Simulation summary

Crystal  Symmetry  System  Method  Remark  Result
trigonal Tl2SnF6  P-3m1, trigonal  -  r2SCAN meta-GGA  -  cv at 298 K 0.310 kJ/(kg K)
orthorhombic Rb2Te2  Pbam, orthorhombic  -  r2SCAN+rVV10  -  upper limit of the phonon spectrum 165 1/cm; average phonon wavenumber 76 1/cm; equivalent Debye temperature for the first phonon frequency moment 145 K; largest phonon band gap 42 1/cm; phonon zero-point energy EZP 14.1 meV/atom; cv at 298 K 0.231 kJ/(kg K)
orthorhombic VO2F  Pnma, orthorhombic  T = 300 K  r2SCAN+rVV10  -  a-axis lattice thermal conductivity of a single 100 nm grain 1.2 W m⁻¹ K⁻¹; grain-interior phonon thermal conductivity parallel to b at 100 nm grain size 8.3 W m⁻¹ K⁻¹; single-grain lattice thermal conductivity κl (c axis, 100 nm grain) 2.6 W m⁻¹ K⁻¹
tetragonal LaCuNb2O7Br  P4/mmm, tetragonal  -  r2SCAN meta-GGA  has imaginary modes; without LO-TO splitting  top zone-centre optical mode 998 1/cm
tetragonal KAuSe2  P4/mbm, tetragonal  -  r2SCAN+rVV10  -  mean on-site interatomic force constant (IFC) for K 28 N/m; mean on-site interatomic force constant (IFC) for Au 210 N/m; mean on-site interatomic force constant (IFC) for Se 117 N/m
orthorhombic TiVO4  Pmn2_1, orthorhombic  T = 300 K  r2SCAN+U  -  phonon thermal conductivity along the a axis 14 W m⁻¹ K⁻¹; κL along b 14 W m⁻¹ K⁻¹; κL along c 7.7 W m⁻¹ K⁻¹
orthorhombic LiH2AsO4  Pna2_1, orthorhombic  T = 300 K  r2SCAN meta-GGA  -  median mean free path of heat-carrying phonons 27 nm; median speed of heat-carrying phonons 2.4 km/s; median τph (heat carriers) 12 ps
tetragonal Ti4NbC4  I4/m, tetragonal  -  r2SCAN meta-GGA  -  superconducting pairing gap 0.26 meV; spread in the pairing gap Δ 62 %; λL 65 nm; coherence length in the superconducting state 200 nm; electronic heat capacity coefficient renormalised by electron-phonon coupling 13 mJ/(K² mol of formula units); DOS at EF summed over both spin channels 0.43 per eV per atom